{"formula": "am-Al2O3 with a surface OH concentration of 7.2 per nm²", "case": "F atom (in a molecule with no bond to the surface; bonded to C; F-C 1.31 Å; one of 4 alike) of intact adsorbed hexafluorobutadiene, coverage 0.90 per nm²", "xc": "HSE06 ΔSCF on r²SCAN+rVV10 geometries", "remark": "not checked against measurements; one small patch, and a learned potential made the glass; the surface is metastable, as it has a lower form", "F 1s CLS relative to the F atom bonded to C in gas-phase C4F6, d(F–C) 1.31 Å [eV]": -1.32}
{"formula": "freestanding (101)-oriented HfO2 thin film 8 cation layers thick, cut from the ferroelectric orthorhombic Pca2_1 phase", "case": "polar axis c, with 3 HCl taken up on each face per 36 Å² cell", "xc": "r²SCAN+rVV10", "remark": "not checked against measurements; it may have no barrier to the lower form; sensitive to the arrangement of H; only metastable; the k-mesh can miss a band edge", "ionization energy at the positive polar face [eV]": 6.89, "ionization potential (IP) of the negative polar face [eV]": 7.49, "electron affinity (positive polarization face) [eV]": 4.09, "electron affinity of the negative polar surface [eV]": 4.68, "computed band gap (counting any surface states) [eV]": 2.8}
{"formula": "zinc-blende InP", "sg": "F-43m, no. 216", "case": "complex of indium-site beryllium and phosphorus-site oxygen (Be_In–O_P), charge +2, Cs symmetry, local vibrational mode: the 8th highest of 8 found about its light atoms, in a phonon gap", "xc": "DFT-r2SCAN", "fraction of the mode's kinetic energy on a P atom 1.60 Å from the defect's O atom": 0.23, "KE(defect O)/KE(mode)": 0.19, "KE(defect Be)/KE(mode)": 0.10, "modal KE fraction (nearby In, higher value of 2)": 0.08, "fractional contribution of a nearby indium atom to the kinetic energy of the mode (lesser of 2 such contributions)": 0.07, "kinetic energy fraction of the mode localized on the larger contributor of the 2 P neighbors at 2.16 Å from the defect Be": 0.07}
{"formula": "amorphous oxide of In and Ga in the atomic ratio 1:2", "case": "O atom (bonded to 2 In and 1 Ga; 2.99 Å from the defect) at an O vacancy (charge +2; the missing O was bonded to 3 In and 1 Ga; nearest metals Ga at 2.3 Å, In at 2.3 Å, In at 2.4 Å, In at 2.7 Å and Ga at 2.9 Å)", "xc": "DFT-r2SCAN", "remark": "such values missed their lab check; a learned potential made the glass", "¹⁷O QCC (C_Q) [MHz]": 5.22, "electric-field-gradient (EFG) asymmetry η": 0.12}
{"formula": "dissociation of adsorbed SiH2I2 into adsorbed SiHI2 and H on Cl-covered, Si-terminated tetragonal MoSi2(112) (8.1 Cl nm⁻²)", "case": "1.24 nm² cell", "xc": "harmonic transition-state theory on rev-vdW-DF2", "remark": "this method missed its lab check on clean surfaces' barriers; the layer has a lower arrangement that the search missed; the surface itself rearranges; the layer rearranges into a higher form than its reference, and a lower one may exist; may include a further rebuilding of the surface", "log₁₀ of the reaction probability per gas-surface collision at 300 °C, without blocking by the layer": -19.6}
{"formula": "zinc-blende AlAs", "sg": "F-43m, no. 216", "case": "complex of arsenic-site carbon and hydrogen at an interstitial site (C_As–H_i), charge 0, C3v symmetry, local vibrational mode: the 3rd highest of 9, a bend or wag of H across its bond to C, 2-fold degenerate", "xc": "HSE06 at r²SCAN's lattice", "harmonic mode frequency ω (64-site supercell, Brillouin zone sampled at one point) [cm⁻¹]": 575}
{"formula": "reaction HfCpCl3* → HfCpCl2* + Cl* on Si-terminated HfSi(210) (axes b < c < a)", "xc": "harmonic transition-state theory on r²SCAN+rVV10//rev-vdW-DF2", "remark": "the same calculation in rev-vdW-DF2 missed its lab check on barriers", "log10 of the forward rate constant in s⁻¹ at 200 °C": 8.1, "log10 of the forward rate constant in s⁻¹ at 300 °C": 8.9, "log10 of the forward rate constant in s⁻¹ at 400 °C": 9.5, "common logarithm of the rate constant of the back reaction in s⁻¹ per site, at 300 °C and unit coverages": 4.7, "base-10 logarithm of the reactive sticking coefficient at 300 °C": 0.0}
{"formula": "ordered Hf0.5Zr0.5O2", "sg": "Pc, no. 7", "case": "complex of hafnium-site strontium and hafnium-site strontium (Sr_Hf–Sr_Hf), polar orthorhombic phase, Hf and Zr in alternate (001) planes, charge -1, spin 1/2, about C1 symmetry, nucleus: Sr with 8 O at 2.22 to 2.70 Å, part of the defect, 2.28 Å from the atom with the most spin", "xc": "PBEsol on HSE06 geometries", "remark": "this charge is never the stable one; the sign means little, as η is near 1", "C_Q(⁸⁷Sr) [MHz]": 47.5}
{"formula": "reaction Al(CH3)3* → Al(CH3)2* + CH3* on Al-terminated RuAl(100) precovered with 1.9 chd per nm²", "case": "1.61 nm² cell, chd: 1,3-cyclohexadiene", "xc": "harmonic transition-state theory on RPBE//rev-vdW-DF2", "remark": "the program warned about an electronic state", "common logarithm of the rate constant of the back reaction in s⁻¹ per site, at 300 °C and unit coverages": 6.9}
{"formula": "a-In-Sn-O (In:Sn = 5:1) containing an H_i defect", "case": "155-atom sample no. 6, Fermi level at the conduction band minimum, against ½H2", "xc": "DD-PBE0", "remark": "a learned potential made the glass; the activation energy is too high, to judge by measurements on In-Ga-Zn oxides", "ΔE_f(min) + ΔE_m(long-range) for charge state +1 [eV]": -0.19}
{"formula": "bare diamond(100), with symmetric dimers (2×1)", "case": "surface C atom (bonded to 3 C, and to C of the adsorbate; 0.1 Å above the adsorbate-free surface's top heavy atom; one of 4 alike) beside intact adsorbed pyridine, coverage 0.99 per nm²", "xc": "r²SCAN on r²SCAN+rVV10 geometries", "ground-state Bader charge of C [e]": -0.03, "C Bader charge (core-hole state, incl. hole charge) [e]": -0.94, "initial-state C 1s CLS range over like atoms (max − min) [eV]": 0.31}
{"formula": "wurtzite GaN", "sg": "P6_3mc, no. 186", "case": "complex of gallium-site calcium and nitrogen-site phosphorus (Ca_Ga–P_N), charge 0, spin 1/2, about C3v symmetry, nucleus: Ca with 4 N at 2.18 to 2.58 Å and 1 P at 2.61 Å, part of the defect, 2.61 Å from the atom with the most spin", "xc": "DFT-HSE06", "quadrupole coupling constant e²qQ/h of ⁴³Ca [MHz]": -7.43, "EFG asymmetry (V_xx − V_yy)/V_zz": 0.00, "atomic spin population (Voronoi partitioning) [electrons]": 0.086, "s-orbital spin population in the atom's PAW sphere [electrons]": 0.009, "integrated p spin density inside the atomic PAW sphere [electrons]": 0.010, "d contribution to the site's PAW-sphere spin magnetisation [electrons]": 0.036}
{"formula": "a Si dangling bond (backed by three O) near the interface of SiO2 on Si(001) (model 2)", "case": "2.6 Å into the amorphous SiO2 from interface 1, total charge 0, reaction: Si-H + H2S → Si-SH + H2", "xc": "r²SCAN + transition-state theory with a kT/h prefactor", "remark": "one path at one site in one model; not checked against measurements", "log10(k_forward [s⁻¹]), ZPE included, at 125 °C": -17.5, "log10(k_forward [s⁻¹]), ZPE included, at 400 °C": -4.9, "log10 of the backward rate constant in s⁻¹, including ZPE correction, at 125 °C": -16.1, "log10 of the backward rate constant in s⁻¹, including ZPE correction, at 400 °C": -4.0}
{"formula": "β-Si3N4(0001) surface with 6.0 NH2/nm² and 6.0 NH/nm²", "case": "reaction N-GaMe2* + N2H4 → N-GaMe(NHNH2)* + CH4 (co-reactant's ligand exchange; following N-H* + GaMe3 → N-GaMe2* + CH4; the grafted Ga is bonded to one N and one NH2 of the surface), 1.50 nm² cell", "xc": "rev-vdW-DF2//r²SCAN+rVV10", "remark": "not checked against measurements", "pre-reaction adsorption energy (negative = energetically favorable) [eV]": -0.54, "E_rxn (non-interacting reactants to non-interacting products) [eV]": -0.65, "energy of reaction ΔE_r at the most favourable site studied (reactants and products both separated) [eV]": -1.10, "energy of reaction with all products still adsorbed, relative to the isolated reactants [eV]": -0.81, "ΔE_des (gaseous product) [eV]": 0.16}
{"formula": "amorphous oxide with a metal composition of In:Ga:Zn = 2:1:1", "case": "Ga atom (with a share of the trapped electrons; neighbours O at 1.94, 2.04 and 2.04 Å; H at 1.73 Å; nearest metal In at 2.66 Å; 1.53 Å from the defect) at an O vacancy holding one H (charge -1; as H on metal; the missing O was bonded to 1 In, 1 Ga and 1 Zn; nearest metals Ga at 1.5 Å, In at 1.9 Å, Zn at 2.4 Å, Ga at 3.4 Å and Ga at 3.6 Å)", "xc": "DFT-r2SCAN", "remark": "such values missed their lab check; a learned potential made the glass; it may ionize in a larger cell; metals trap two of the electrons, and in HSE06 such forms are almost never as stable as charge +1", "gallium-71 quadrupolar coupling C_Q [MHz]": 15.0, "electric-field-gradient (EFG) asymmetry η": 0.67}
{"formula": "Ru substituting for Al at the coincidence interface of Al3Sc(111) with Ru(0001)", "case": "one solute atom per 0.87 nm², matched at 3:13 surface cells, rotated by 16.1°, Ru strained by 2.7% and 2.7%", "xc": "RPBE", "remark": "not checked against measurements; an idealized interface, with no sites tried inside the Ru", "segregation energy at the most stable site, relative to a substitutional site in bulk Al3Sc (negative = favorable segregation) [eV]": 0.10}